First-principles data

La6Bi3As2Se (C2/m) by r²SCAN+rVV10 -> field gradient Vzz (As) -0.99 ×10²¹ V/m², field gradient's asymmetry (As) 0.34, quadrupole coupling size (As) 7.43 MHz, highest NQR line (As) 3.79 MHz, field gradient Vzz (Se) -1.90 ×10²¹ V/m², field gradient's asymmetry (Se) 0.48
ordered Mn2Ge0.5Si0.5C (P-6m2) by DFT (r2SCAN) -> field gradient Vzz (Ge) -15.2 ×10²¹ V/m², field gradient's asymmetry (Ge) 0.00, quadrupole coupling size (Ge) 72.2 MHz, highest NQR line (Ge) 12.0 MHz, field gradient Vzz (Si) -6.01 ×10²¹ V/m², field gradient's asymmetry (Si) 0.00
intermetallic ScPt2Ga (Cmcm) by DFT (r2SCAN) -> field gradient Vzz (Sc) 2.17 ×10²¹ V/m², field gradient's asymmetry (Sc) 0.53, quadrupole coupling size (Sc) 11.5 MHz, highest NQR line (Sc) 2.40 MHz, field gradient Vzz (Ga) 4.16 ×10²¹ V/m², field gradient's asymmetry (Ga) 0.48
Mg4AgZn3 (R-3m) by DFT (r2SCAN) -> field gradient Vzz (Ag) 0.09 ×10²¹ V/m², field gradient's asymmetry (Ag) 0.00
CsTlSiSe3 (P-1) by r²SCAN+rVV10 -> field gradient Vzz (Cs) 4.20 ×10²¹ V/m², field gradient's asymmetry (Cs) 0.26, quadrupole coupling size (Cs) 0.348 MHz, highest NQR line (Cs) 0.074 MHz, field gradient Vzz (Tl) -12.9 ×10²¹ V/m², field gradient's asymmetry (Tl) 0.55
niobium copper germanide NbCuGe2 (P4/nmm) by DFT (r2SCAN) -> field gradient Vzz (Nb) -2.96 ×10²¹ V/m², field gradient's asymmetry (Nb) 0.00, quadrupole coupling size (Nb) 22.9 MHz, highest NQR line (Nb) 3.82 MHz, field gradient Vzz (Cu) 2.12 ×10²¹ V/m², field gradient's asymmetry (Cu) 0.00
intermetallic YPd2Zn4 (P4_2/mnm) by DFT (r2SCAN) -> field gradient Vzz (Zn) 4.59 ×10²¹ V/m², field gradient's asymmetry (Zn) 0.23, quadrupole coupling size (Zn) 13.5 MHz, highest NQR line (Zn) 4.02 MHz
strontium palladium aluminum germanide Sr2Pd4AlGe3 (P-4m2) by DFT (r2SCAN) -> field gradient Vzz (Sr) 1.27 ×10²¹ V/m², field gradient's asymmetry (Sr) 0.79, quadrupole coupling size (Sr) 9.39 MHz, highest NQR line (Sr) 1.48 MHz, field gradient Vzz (Al) -1.18 ×10²¹ V/m², field gradient's asymmetry (Al) 0.00
zirconium rhodium germanide ZrRhGe (P-62m) by DFT (r2SCAN) -> field gradient Vzz (Zr) -3.39 ×10²¹ V/m², field gradient's asymmetry (Zr) 0.53, quadrupole coupling size (Zr) 14.4 MHz, highest NQR line (Zr) 4.12 MHz, field gradient Vzz (Ge) 3.27 ×10²¹ V/m², field gradient's asymmetry (Ge) 0.68
Ac3SbN2 (Cmcm) by r²SCAN+rVV10 -> field gradient Vzz (Sb) 0.60 ×10²¹ V/m², field gradient's asymmetry (Sb) 0.07, quadrupole coupling size (Sb) 7.88 MHz, highest NQR line (Sb) 2.36 MHz, field gradient Vzz (N) -0.91 ×10²¹ V/m², field gradient's asymmetry (N) 0.29
francium potassium sodium antimonide FrKNaSb (P-3m1) by r²SCAN+rVV10 -> field gradient Vzz (Na) 1.77 ×10²¹ V/m², field gradient's asymmetry (Na) 0.00, quadrupole coupling size (Na) 4.44 MHz, highest NQR line (Na) 2.22 MHz, field gradient Vzz (Sb) 0.64 ×10²¹ V/m², field gradient's asymmetry (Sb) 0.00
scandium rhodium indium silicide Sc3RhIn3Si2 (P-62m) by DFT (r2SCAN) -> field gradient Vzz (In) -12.3 ×10²¹ V/m², field gradient's asymmetry (In) 0.43, quadrupole coupling size (In) 230 MHz, highest NQR line (In) 37.8 MHz, field gradient Vzz (Si) -2.54 ×10²¹ V/m², field gradient's asymmetry (Si) 0.00
YZrCu (Cmcm) by DFT (r2SCAN) -> field gradient Vzz (Cu) 5.86 ×10²¹ V/m², field gradient's asymmetry (Cu) 0.25, quadrupole coupling size (Cu) 31.2 MHz, highest NQR line (Cu) 15.7 MHz
Sc2HfNi (Cmcm) by DFT (r2SCAN) -> field gradient Vzz (Sc) -2.31 ×10²¹ V/m², field gradient's asymmetry (Sc) 0.62, quadrupole coupling size (Sc) 12.3 MHz, highest NQR line (Sc) 2.53 MHz, field gradient Vzz (Hf) 14.7 ×10²¹ V/m², field gradient's asymmetry (Hf) 0.90
intermetallic Y3Pd2Ga9 (Immm) by DFT (r2SCAN) -> field gradient Vzz (Pd) 1.37 ×10²¹ V/m², field gradient's asymmetry (Pd) 0.66, quadrupole coupling size (Pd) 21.8 MHz, highest NQR line (Pd) 6.11 MHz
ordered Rb0.5Li0.5FeBr4 (C2/m) by r²SCAN+U+rVV10 -> field gradient Vzz (Rb) -3.72 ×10²¹ V/m², field gradient's asymmetry (Rb) 0.70, quadrupole coupling size (Rb) 12.0 MHz, highest NQR line (Rb) 6.47 MHz, field gradient Vzz (Li) 0.032 ×10²¹ V/m², field gradient's asymmetry (Li) 0.81
C28H16Cu2FeN12 (P-1) by r²SCAN+rVV10 -> field gradient Vzz (Fe) 3.06 ×10²¹ V/m², field gradient's asymmetry (Fe) 0.87, field gradient Vzz (Cu) 9.80 ×10²¹ V/m², field gradient's asymmetry (Cu) 0.67, quadrupole coupling size (Cu) 52.1 MHz, highest NQR line (Cu) 28.0 MHz
tungsten manganese iron boride W2MnFe5B2 (P4/mbm) by DFT (r2SCAN) -> field gradient Vzz (B) -0.43 ×10²¹ V/m², field gradient's asymmetry (B) 0.39, quadrupole coupling size (B) 0.423 MHz, highest NQR line (B) 0.217 MHz
intermetallic ScPdAu4 (C2/m) by DFT (r2SCAN) -> field gradient Vzz (Sc) 1.30 ×10²¹ V/m², field gradient's asymmetry (Sc) 0.37, quadrupole coupling size (Sc) 6.92 MHz, highest NQR line (Sc) 1.46 MHz, field gradient Vzz (Pd) 14.2 ×10²¹ V/m², field gradient's asymmetry (Pd) 0.03
Ca2ZnFeSi4O12 (C2) by r²SCAN+U -> field gradient Vzz (Zn) 1.25 ×10²¹ V/m², field gradient's asymmetry (Zn) 0.22, quadrupole coupling size (Zn) 3.68 MHz, highest NQR line (Zn) 1.09 MHz, field gradient Vzz (Fe) 20.1 ×10²¹ V/m², field gradient's asymmetry (Fe) 0.15
SrAl2Cl8 (P2/c) by r²SCAN+rVV10 -> field gradient Vzz (Sr) -1.09 ×10²¹ V/m², field gradient's asymmetry (Sr) 0.55, quadrupole coupling size (Sr) 8.05 MHz, highest NQR line (Sr) 1.31 MHz, field gradient Vzz (Al) -0.56 ×10²¹ V/m², field gradient's asymmetry (Al) 0.41
Sn4AsTe2S (P2/m) by r²SCAN+rVV10 -> field gradient Vzz (As) 3.32 ×10²¹ V/m², field gradient's asymmetry (As) 0.76, quadrupole coupling size (As) 25.0 MHz, highest NQR line (As) 13.7 MHz, field gradient Vzz (S) -1.54 ×10²¹ V/m², field gradient's asymmetry (S) 0.34
rubidium actinium neptunium telluride Rb2AcNpTe4 (P2/m) by r²SCAN+rVV10 -> field gradient Vzz (Ac) 5.94 ×10²¹ V/m², field gradient's asymmetry (Ac) 0.55
lanthanum nickel iridium arsenide LaNiIrAs2 (P4/nmm) by DFT (r2SCAN) -> field gradient Vzz (La) 2.70 ×10²¹ V/m², field gradient's asymmetry (La) 0.00, quadrupole coupling size (La) 13.4 MHz, highest NQR line (La) 2.88 MHz, field gradient Vzz (Ni) -1.00 ×10²¹ V/m², field gradient's asymmetry (Ni) 0.00
intermetallic Zn2GaAl8 (C2/m) by DFT (r2SCAN) -> field gradient Vzz (Zn) -0.80 ×10²¹ V/m², field gradient's asymmetry (Zn) 0.53, quadrupole coupling size (Zn) 2.35 MHz, highest NQR line (Zn) 0.671 MHz
LiOH·H2O (C2/m) by r²SCAN+rVV10 -> field gradient Vzz (Li) 0.069 ×10²¹ V/m², field gradient's asymmetry (Li) 0.70, quadrupole coupling size (Li) 0.067 MHz, highest NQR line (Li) 0.036 MHz
intermetallic Mg3ZrPt4 (P4/mmm) by DFT (r2SCAN) -> field gradient Vzz (Zr) -3.86 ×10²¹ V/m², field gradient's asymmetry (Zr) 0.00, quadrupole coupling size (Zr) 16.4 MHz, highest NQR line (Zr) 4.93 MHz
thulium magnesium germanide Tm2MgGe2 (P4/mbm) by DFT (r2SCAN) -> field gradient Vzz (Mg) -0.33 ×10²¹ V/m², field gradient's asymmetry (Mg) 0.00, quadrupole coupling size (Mg) 1.60 MHz, highest NQR line (Mg) 0.481 MHz, field gradient Vzz (Ge) 9.85 ×10²¹ V/m², field gradient's asymmetry (Ge) 0.76
CsAgAcBr5 (C2/c) by r²SCAN+rVV10 -> field gradient Vzz (Ac) -10.3 ×10²¹ V/m², field gradient's asymmetry (Ac) 0.94
Y4AgSe2S (P2/m) by DFT (r2SCAN) -> field gradient Vzz (Ag) -7.52 ×10²¹ V/m², field gradient's asymmetry (Ag) 0.75, field gradient Vzz (S) -1.34 ×10²¹ V/m², field gradient's asymmetry (S) 0.86, quadrupole coupling size (S) 2.25 MHz, highest NQR line (S) 1.26 MHz
monoclinic FeNbO4 (P2/c) by r²SCAN+U -> field gradient Vzz (Fe) 1.79 ×10²¹ V/m², field gradient's asymmetry (Fe) 0.59, field gradient Vzz (Nb) 8.27 ×10²¹ V/m², field gradient's asymmetry (Nb) 0.06, quadrupole coupling size (Nb) 64.0 MHz, highest NQR line (Nb) 10.7 MHz
Ca2Ni6BP (R-3m) by DFT (r2SCAN) -> field gradient Vzz (P) -3.90 ×10²¹ V/m², field gradient's asymmetry (P) 0.00